Calculated properties

Formula & Space group & System & Functional & Result \\
\hline
full-Heusler Fe₂TiSi & - & - & r2SCANh & ΔEf -0.39 eV atom⁻¹ \\
hexagonal BaPd₂Cd₃ & P6/mmm & neutral Ba monovacancy, Ba-rich & r2SCAN+rVV10 & ΔEf 2.93 eV \\